With r2SCAN+D3(BJ)-ATM, we obtain for a neutral vacant As site (site 1 of 4) in Al3As2Sb [Pm] (supercell size: 48 atoms, reference: pure elements) (remark: doubtful: it includes the strain energy of another functional's geometry) a defect formation energy of 4.29 eV.